With HSE06+D3(BJ), we obtain for Ca₂HFBrCl [I2₁2₁2₁] a m$_{e}$* of 0.54 m₀.
With hybrid DFT (HSE06), we obtain for neutral v<sub>Te</sub> (site 9 of 10) in HfPd<sub>3</sub>Te<sub>10</sub>V [P1, no. 1] (30-atom cell, from the pure elements) (remark: doubtful: it includes the strain energy of another functional's geometry) an E$_{f}$ of 1.3 eV.
Calculations on ordered Sc$_{0.5}$Ga$_{0.5}$N [R$\bar{3}$m, no. 166] with DFT (r2SCAN) yield a cell length a of 3.119 Å and a lattice parameter c of 14.87 Å.
Calculations on neutral antisite molybdenum on the tungsten sublattice (next to 9 Co, 1 Mo and 2 W) in W-Mo-Co compound W$_{2}$MoCo$_{3}$ [Pmm2, no. 25] (36-atom cell) with LAK yield an electronic density of states near the Fermi level (within about 0.4 eV) of 1.049 states/eV per atom.
Calculations on the (001) surface of YScIr [Pnma] (17.1 Å film) with vdW-DF3-opt2 yield an electronic density of states near the Fermi level (within about 0.2 eV) of 0.955 states/eV per atom.
With HLE17, we obtain for the Sr-Ga-Al-Sn compound Sr$_{5}$Ga$_{2}$Al$_{3}$Sn [P$\bar{6}$m2, no. 187] an electronic density of states near the Fermi level (within about 0.4 eV) of 0.352 states/eV per atom.
Calculations on a Cd$_{2}$Zn$_{2}$S$_{3}$Se(11$\bar{2}$0) slab [R3m, no. 160] (10.0 Å film) with DFT (LDA) (remark: doubtful: it includes the strain energy of another functional's geometry) yield a surface formation energy of 0.6 J/m^2.
With AM05, we obtain for a (100)-oriented surface of Ni-In compound Ni$_{5}$In [Cmmm, no. 65] (3.6 Å film) a magnetic moment per atom of 0.4 Bohr magnetons per atom.
Calculations on the (0001) surface of NbNi3 [P63/mmc] (4.3 Å film) with r²SCAN+rVV10 yield an electron work function of 5.0 eV.
Calculations on a (100)-oriented surface of iridium silicide Ir$_{2}$Si [Pnma, no. 62] (7.9 Å film) with HSEsol yield an electron work function of 5.0 eV.
With BEEF-vdW, we obtain for an ordered Cd$_{0.8}$Zn$_{0.2}$S(010) slab [Imm2, no. 44] (10.2 Å film) an E$_{vac}$ − E$_{CBM}$ of 4.5 eV.
With DFT (r2SCAN), we obtain for a V$_{5}$Se$_{2}$S$_{2}$(001) slab [C2/m, no. 12] (19.3 Å film) an electron work function of 3.7 eV.
With hybrid DFT (HSE06), we obtain for phosphorus incorporated on the germanium sublattice (next to 1 Ge, 1 Si and 2 Sn) in ordered Sn$_{0.4}$Si$_{0.2}$Ge$_{0.4}$ [Cm, no. 8] (12.5% P) an electronic density of states near the Fermi level (within about 0.4 eV) of 0.217 states/eV per atom.
Calculations on neutral helium in an interstitial position in calcium germanide Ca$_{5}$Ge$_{3}$ [I4/mcm, no. 140] (32-atom cell) with DFT (r2SCAN) (remark: doubtful: the average over energy may be far from the value at the Fermi level itself, and can even change the other way) yield an electronic density of states near the Fermi level (within about 0.4 eV) of 0.422 states/eV per atom.
With WC, we obtain for a (010)-oriented surface of tantalum molybdenum nitride Ta$_{2}$MoN$_{3}$ [Pmc2$_{1}$, no. 26] (8.9 Å film) an electronic density of states near the Fermi level (within about 0.2 eV) of 0.560 states/eV per atom.
Calculations on arsenic incorporated on the antimony sublattice in magnesium platinum antimonide Mg$_{2}$Pt$_{5}$Sb [Pbam, no. 55] (1 in 4) with SG4 yield an electronic density of states near the Fermi level (within about 0.4 eV) of 0.360 states/eV per atom.
With AM05, we obtain for the tungsten silicide W$_{2}$Si [P$\bar{3}$1m, no. 162] a mean atomic volume of 17 Å³/atom.
Calculations on a (010)-oriented surface of nickel tin antimonide NiSnSb [Pmn2$_{1}$, no. 31] (10.9 Å film) with r²SCAN+rVV10 yield a surface formation energy of 1.5 J/m^2.
Calculations on In2AgAuAs4 [P-1] with MS-B86bl yield a mean atomic volume of 22 Å³/atom.
With hybrid DFT (HSE06), we obtain for a (100)-oriented surface of barium calcium silicide BaCaSi [Pnma, no. 62] (4.2 Å film) a theoretical band gap of 0.6 eV.
With DFT-PBEsol, we obtain for a (001)-oriented surface of tantalum vanadium nitride TaV$_{2}$N [C2/m, no. 12] (5.6 Å film) an electronic density of states near the Fermi level (within about 0.2 eV) of 0.970 states/eV per atom and a spin polarisation of the electronic states near the Fermi level of -4.18 %.
Calculations on a (100)-oriented surface of V-Ir-Ni compound VIr$_{8}$Ni$_{2}$ [C2/m, no. 12] (6.5 Å film) with DFT (r2SCAN) yield a surface formation energy of 2.7 J/m^2.
With DFT (r2SCAN), we obtain for BaMgGe [P4/nmm] a bulk elastic modulus of 35 GPa.
Calculations on HfNb$_{2}$CN$_{2}$ [I4mm, no. 107] with DFT (r2SCAN) yield a theoretical band gap of 0.0 eV.
With DFT (LDA), we obtain for the (110) surface of RbK2H2F [I4/mmm] (11.2 Å film) an E$_{vac}$ − E$_{VBM}$ of 3.6 eV.
With DFT-PBEsol, we obtain for a (010)-oriented surface of Fe-Ir compound Fe$_{5}$Ir [Cmmm, no. 65] (4.3 Å film) an electron work function of 3.9 eV.
With N12, we obtain for neutral antisite antimony on the phosphorus sublattice (site 3 of 4) in In$_{8}$P$_{4}$As$_{3}$Sb [P3m1, no. 156] (48-atom cell) a theoretical energy separation between the highest filled and lowest empty states of 0.000 eV.
With r²SCAN+rVV10, we obtain for the (110) surface of YZr4Ru5 [P4/mmm] (9.2 Å film) a theoretical band gap of 0.0 eV.
With WC, we obtain for the titanium indium antimonide Ti$_{5}$In$_{2}$Sb [I4/mmm, no. 139] (remark: doubtful: it includes the strain energy of another functional's geometry) a heat of formation of -0.3 eV/atom.
With MS-PBEl, we obtain for the Hf-Pd-Cu-Zn compound Hf$_{3}$PdCu$_{2}$Zn$_{3}$ [P$\bar{6}$2m, no. 189] an electronic density of states near the Fermi level (within about 0.4 eV) of 0.651 states/eV per atom.
With r²SCAN+D3(BJ)+SOC, we obtain for a ReO3-type calcium hexafluorozirconate(001) slab (12.8 Å film) a surface formation energy of 0.4 J/m^2.
Calculations on vanadium incorporated on the molybdenum sublattice in wolframite-type magnesium molybdate (1 in 4) with DFT-PBEsol yield an energy of substitution of 1.2 eV.